When Ba2SO (C2/m, no. 12) (P2/m ordering, 25% unlike pairs) is calculated with r2SCAN meta-GGA (remark: doubtful: a label or description may not fit the structure that was computed), the total-energy difference E − E(ordered Pnnm) is -22.62 meV per atom.